Computed values

| compound | case | functional | remark | result |
|---|---|---|---|---|
| gas-phase reaction Al(SMe)3 → Al(SMe)2 + SMe | - | a collision-limit estimate on r²SCAN-D4//PBE0-D3(BJ) | not checked against measurements | log10 of an upper bound on the high-pressure rate constant in s⁻¹ at 200 °C -19.2; log10 of an upper bound on the high-pressure rate constant in s⁻¹ at 300 °C -12.4; log10 of an upper bound on the high-pressure rate constant in s⁻¹ at 400 °C -7.6 |
| gas-phase reaction SiMe3(SMe) → SiMe3 + SMe | - | a collision-limit estimate on ωB97M-V//PBE0-D3(BJ) | not checked against measurements | log10 of an upper bound on the high-pressure rate constant in s⁻¹ at 200 °C -23.5; log10 of an upper bound on the high-pressure rate constant in s⁻¹ at 300 °C -16.2; log10 of an upper bound on the high-pressure rate constant in s⁻¹ at 400 °C -11.0 |
| gas-phase reaction [CuBr]2 → 2 CuBr | - | a collision-limit estimate on CCSD(T)//PBE0-D3(BJ) | not checked against measurements | log10 of an upper bound on the high-pressure rate constant in s⁻¹ at 200 °C -9.0; log10 of an upper bound on the high-pressure rate constant in s⁻¹ at 300 °C -4.5; log10 of an upper bound on the high-pressure rate constant in s⁻¹ at 400 °C -1.3 |
| gas-phase reaction Ir(allyl)(chd) → Ir(allyl) + chd | chd: 1,3-cyclohexadiene | a collision-limit estimate on r²SCAN-D4//PBE0-D3(BJ) | not checked against measurements | log10 of an upper bound on the high-pressure rate constant in s⁻¹ at 200 °C -16.5; log10 of an upper bound on the high-pressure rate constant in s⁻¹ at 300 °C -10.2; log10 of an upper bound on the high-pressure rate constant in s⁻¹ at 400 °C -5.8 |
| gas-phase reaction LaCp3(C2H4) → LaCp3 + C2H4 | - | a collision-limit estimate on ωB97M-V//PBE0-D3(BJ) | not checked against measurements | log10 of an upper bound on the high-pressure rate constant in s⁻¹ at 200 °C 12.6 |
| gas-phase reaction PEt2 → PEt + Et | - | a collision-limit estimate on PBE0-D3(BJ) | not checked against measurements | log10 of an upper bound on the high-pressure rate constant in s⁻¹ at 200 °C -10.0; log10 of an upper bound on the high-pressure rate constant in s⁻¹ at 300 °C -4.8; log10 of an upper bound on the high-pressure rate constant in s⁻¹ at 400 °C -1.1 |
| gas-phase reaction SeCl2 → SeCl + Cl | - | a collision-limit estimate on PBE0-D3(BJ) | not checked against measurements | log10 of an upper bound on the high-pressure rate constant in s⁻¹ at 200 °C -11.4; log10 of an upper bound on the high-pressure rate constant in s⁻¹ at 300 °C -6.7; log10 of an upper bound on the high-pressure rate constant in s⁻¹ at 400 °C -3.3 |
| the gas-phase reaction PtI3 → PtI2 + I | - | a collision-limit estimate on ωB97M-V//PBE0-D3(BJ) | not checked against measurements; unsure, as CCSD(T) disagrees; spin-orbit coupling is treated only roughly | log10 of an upper bound on the high-pressure rate constant in s⁻¹ at 200 °C 2.6; log10 of an upper bound on the high-pressure rate constant in s⁻¹ at 300 °C 4.7; log10 of an upper bound on the high-pressure rate constant in s⁻¹ at 400 °C 6.2 |
| gas-phase reaction [ZnMe(OiPr)]2 → 2 ZnMe(OiPr) | - | a collision-limit estimate on CCSD(T)//PBE0-D3(BJ) | not checked against measurements | log10 of an upper bound on the high-pressure rate constant in s⁻¹ at 200 °C 0.3; log10 of an upper bound on the high-pressure rate constant in s⁻¹ at 300 °C 3.7; log10 of an upper bound on the high-pressure rate constant in s⁻¹ at 400 °C 6.0 |
| gas-phase reaction InMe2(hfac) → InMe2 + hfac | hfac: hexafluoroacetylacetonato | a collision-limit estimate on CCSD(T)//PBE0-D3(BJ) | not checked against measurements | log10 of an upper bound on the high-pressure rate constant in s⁻¹ at 200 °C -27.1; log10 of an upper bound on the high-pressure rate constant in s⁻¹ at 300 °C -18.8; log10 of an upper bound on the high-pressure rate constant in s⁻¹ at 400 °C -13.0 |
| the gas-phase reaction GaF2(OH) → GaF(OH) + F | - | a collision-limit estimate on ωB97M(2)//PBE0-D3(BJ) | not checked against measurements | log10 of an upper bound on the high-pressure rate constant in s⁻¹ at 200 °C -39.0; log10 of an upper bound on the high-pressure rate constant in s⁻¹ at 300 °C -29.2; log10 of an upper bound on the high-pressure rate constant in s⁻¹ at 400 °C -22.4 |
| the gas-phase reaction [GaCl2(NMe2)]2 → 2 GaCl2(NMe2) | - | a collision-limit estimate on ωB97M-V//PBE0-D3(BJ) | not checked against measurements | log10 of an upper bound on the high-pressure rate constant in s⁻¹ at 200 °C -5.6; log10 of an upper bound on the high-pressure rate constant in s⁻¹ at 300 °C -1.0; log10 of an upper bound on the high-pressure rate constant in s⁻¹ at 400 °C 2.1 |
| gas-phase reaction Fe(CO)3 → Fe(CO)2 + CO | - | a collision-limit estimate on ωB97M-V//PBE0-D3(BJ) | not checked against measurements; spin-contaminated | log10 of an upper bound on the high-pressure rate constant in s⁻¹ at 200 °C 4.5; log10 of an upper bound on the high-pressure rate constant in s⁻¹ at 300 °C 6.7; log10 of an upper bound on the high-pressure rate constant in s⁻¹ at 400 °C 8.3 |
| gas-phase reaction Ta(SiH3)F4 → Ta(SiH3)F3 + F | - | a collision-limit estimate on CCSD(T)//PBE0-D3(BJ) | not checked against measurements | log10 of an upper bound on the high-pressure rate constant in s⁻¹ at 200 °C -46.4; log10 of an upper bound on the high-pressure rate constant in s⁻¹ at 300 °C -35.1; log10 of an upper bound on the high-pressure rate constant in s⁻¹ at 400 °C -27.2 |
| gas-phase reaction [LuI3]2 → 2 LuI3 | - | a collision-limit estimate on CCSD(T)//PBE0-D3(BJ) | not checked against measurements | log10 of an upper bound on the high-pressure rate constant in s⁻¹ at 200 °C -4.2; log10 of an upper bound on the high-pressure rate constant in s⁻¹ at 300 °C -0.1; log10 of an upper bound on the high-pressure rate constant in s⁻¹ at 400 °C 2.8 |
| gas-phase reaction AlMe2(OCH2CF3) → AlMe2 + OCH2CF3 | - | a collision-limit estimate on PBE0-D3(BJ) | not checked against measurements | log10 of an upper bound on the high-pressure rate constant in s⁻¹ at 200 °C -33.4; log10 of an upper bound on the high-pressure rate constant in s⁻¹ at 300 °C -24.2; log10 of an upper bound on the high-pressure rate constant in s⁻¹ at 400 °C -17.7 |